DFT results

compound  space group  method  energy of formation [eV per atom]
CuHf3Se6  P-31m  DFT-r2SCAN  -1.31
Ni2FeSe2  Ibam  DFT-r2SCAN  -0.14
K2RuSbO6  R-3  DFT-HSE06  -1.42
YSeBr  Pmmn  r2SCAN+rVV10  -2.17
Ca5Ru  I4/m  r2SCAN+rVV10  0.10
TiIrSi  Pnma  DFT-PBE  -1.00
KNiPO4  Pna21  r2SCAN+U  -2.18
HgCdOCl2  P3m1  rev-vdW-DF2  -0.83